- an isolated pair of neutral C and La atoms, lowest electronic state found, positive if the La end is positive: scalar-relativistic r2SCAN electric dipole moment at an internuclear distance of 0.15 Å 2.72 D, electric dipole moment at an internuclear distance of 0.2 Å 2.53 D, electric dipole moment at an internuclear distance of 0.25 Å 2.15 D, electric dipole moment at an internuclear distance of 0.3 Å 4.97 D, electric dipole moment at an internuclear distance of 0.35 Å 4.14 D, electric dipole moment at an internuclear distance of 0.4 Å 0.30 D
- gaseous Mo(PF3)3, name: tris(trifluorophosphine)molybdenum: ωB97M-V without VV10//ωB97X-D3(BJ) total dipole moment 5.77 D
- gaseous GaMe2(OPh), name: dimethyl(phenoxo)gallium: ωB97M-V without VV10//ωB97X-D3(BJ) total dipole moment 2.40 D
- gaseous BPh3: PBE0-D3(BJ) permanent dipole moment 0.00 D, energy of the highest occupied molecular orbital -7.15 eV, calculated HOMO/LUMO gap, ΔE_H-L 5.24 eV, ZPE 731.5 kJ/mol, standard entropy S° at 298 K 494 J/(mol K), harmonic frequency of the strongest IR band 1288 cm^-1
- gaseous AsBr3: PBE0-D3(BJ) permanent dipole moment 1.19 D, energy of the highest occupied molecular orbital -8.14 eV, calculated HOMO/LUMO gap, ΔE_H-L 5.68 eV, ZPE 7.1 kJ/mol, standard entropy S° at 298 K 359 J/(mol K), harmonic frequency of the strongest IR band 288 cm^-1
- gaseous Nb(NtBu)H(NEt2)2: PBE0-D3(BJ) permanent dipole moment 2.55 D, energy of the highest occupied molecular orbital -6.25 eV, calculated HOMO/LUMO gap, ΔE_H-L 5.73 eV, ZPE 1077.9 kJ/mol, standard entropy S° at 298 K 657 J/(mol K), harmonic frequency of the strongest IR band 1315 cm^-1
- gaseous ZrBr, name: zirconium monobromide: ωB97M-V without VV10//ωB97X-D3(BJ) (remark: a ground state's spin is unsure) total dipole moment 4.21 D
- an isolated pair of neutral He and Au atoms, lowest electronic state found, positive if the Au end is positive: scalar-relativistic r2SCAN electric dipole moment at an internuclear distance of 2.4 Å -0.54 D, electric dipole moment at an internuclear distance of 2.6 Å -0.36 D, electric dipole moment at an internuclear distance of 2.8 Å -0.23 D
- isolated neutral Li–Ba atom pair, lowest state found, a positive value means Ba is the positive end of the dipole: scalar-relativistic r2SCAN electric dipole moment at an internuclear distance of 0.8 Å 1.12 D, electric dipole moment at an internuclear distance of 0.9 Å 2.07 D, electric dipole moment at an internuclear distance of 1 Å 2.76 D, electric dipole moment at an internuclear distance of 1.1 Å 3.28 D, electric dipole moment at an internuclear distance of 1.2 Å 3.67 D, electric dipole moment at an internuclear distance of 1.3 Å 3.92 D
- gaseous YH3: PBE0-D3(BJ) permanent dipole moment 2.59 D, energy of the highest occupied molecular orbital -7.07 eV, calculated HOMO/LUMO gap, ΔE_H-L 4.99 eV, ZPE 34.2 kJ/mol, standard entropy S° at 298 K 244 J/(mol K), harmonic frequency of the strongest IR band 1444 cm^-1
- gaseous ZnMe(OH): PBE0-D3(BJ) permanent dipole moment 1.83 D, energy of the highest occupied molecular orbital -8.07 eV, calculated HOMO/LUMO gap, ΔE_H-L 7.42 eV, ZPE 126.5 kJ/mol, standard entropy S° at 298 K 308 J/(mol K), harmonic frequency of the strongest IR band 691 cm^-1
- isolated neutral Ti–Hg atom pair, lowest state found, a positive value means Hg is the positive end of the dipole: scalar-relativistic r2SCAN electric dipole moment at an internuclear distance of 1.3 Å -4.93 D, electric dipole moment at an internuclear distance of 1.4 Å -5.48 D, electric dipole moment at an internuclear distance of 1.5 Å -2.45 D, electric dipole moment at an internuclear distance of 1.6 Å -2.18 D, electric dipole moment at an internuclear distance of 1.8 Å -1.47 D, electric dipole moment at an internuclear distance of 2 Å -0.94 D